GaBAs2 (P-4m2), -3.6% uniaxial strain along [110], other dimensions held / PET-MAD-S 1.6 (machine-learned potential) / ΔE vs. the undeformed cell 12.07 meV per atom / uniaxial tensile stress (negative in compression) -5.997 GPa
alpha-Sn (Fd-3m), +2.4% biaxial strain in the (111) plane, other dimensions held / SevenNet-l3i5 (machine-learned potential) / ΔE vs. the undeformed cell 7.144 meV per atom / average in-plane stress (σxx + σyy)/2 (tensile > 0) 1.246 GPa
B1 scandium(III) nitride, +2.25% biaxial strain in the (001) plane, other dimensions held / SevenNet-l3i5 (machine-learned potential) / ΔE vs. the undeformed cell 15.98 meV per atom / average in-plane stress (σxx + σyy)/2 (tensile > 0) 9.240 GPa
2H-carborundum (P6_3mc), -1.5% biaxial strain in the (0001) plane / EDIP (force field) / ΔE vs. the undeformed cell 7.667 meV per atom / average in-plane stress (σxx + σyy)/2 (tensile > 0) -8.008 GPa